Calculated properties

M-phase (P21/c) ZrO₂ (1̄01) film with 4 layers of metal ions and vacuum on both sides, nothing adsorbed on either face by r²SCAN+rVV10 (remark: not checked against measurements; the film left that phase as it relaxed, and what it became depends on the search) => mean bond length in cation plane 1 from each surface, averaged over both sides 2.058 Å, mean bond length in cation plane 2 from each surface, averaged over both sides 2.170 Å